First-principles data

Task: estimate the LAK with a full core hole on r2SCAN geometries result for an O atom (neighbours Ga at 1.91 Å (which has 5 O), In at 2.03 Å (5 O), In at 2.15 Å (7 O), In at 2.51 Å (6 O)) in amorphous InGaZnO₄ with a low mass density of 5.24 g cm⁻³ (sample 2, generated by quenching, no defect introduced, smeared by 1 eV, energy axis anchored to the peak position measured for ZnO) (remark: such values missed their lab check; a learned potential made the glass).
Answer: E_onset (O K-edge, σ = 0.25 Mb) 531.24 eV, center of gravity of the O K-edge absorption from 528 to 548 eV 538.64 eV, O K-edge NEXAFS peak position (1st of 3) 534.3 eV, energy of the 2nd of 3 peaks in the O K-edge XANES 540.8 eV and E_peak (O K-edge absorption, peak 3 of 3) 544.5 eV